First-principles data

With LDA, we obtain for Cu₂O₄Si (I4₁/amd) (+1.6% biaxial strain in the (001) plane) a theoretical E_gap of 0.00 eV.
With HSE06, we obtain for Ge₂SbScTe₅ (P3m1) (-3% biaxial strain in the (0001) plane, other dimensions held) (remark: doubtful: the step to a band edge, which was taken from another method's bands, may not hold here) a theoretical E_gap of 0.47 eV.
Calculations on a freestanding sheet of AlPSe₂Te₂ with GGA-PBEsol yield a theoretical E_gap of 0.00 eV.
With optB88-vdW, we obtain for NaCuF2 (P4/mmm) a theoretical E_gap of 0.00 eV.